{"compound": "SnSSe", "space_group": "I212121, No. 24", "method": "GLLB-SC", "effective mass of electrons [m0]": 0.34}
{"compound": "C22H15Br2O6P", "space_group": "P1, No. 1", "method": "r2SCAN+D3(BJ)", "formation enthalpy [eV/atom]": -0.31}
{"compound": "Mo2Cr3", "space_group": "I4/mmm, No. 139", "method": "PBEsol", "formation enthalpy [eV/atom]": 0.08}
{"compound": "Mo12IrPt3", "space_group": "Fm-3, No. 202", "method": "SevenNet-0 (machine-learned potential)", "modulus of rigidity (Hill average) [GPa]": 62.51, "Young's modulus (Voigt–Reuss–Hill average) [GPa]": 174.4, "elastic stiffness c11 [GPa]": 482.9, "elastic stiffness c12 [GPa]": 174.9, "elastic stiffness c44 [GPa]": 30.61, "Poisson's ratio from the Hill-averaged bulk and shear moduli": 0.395}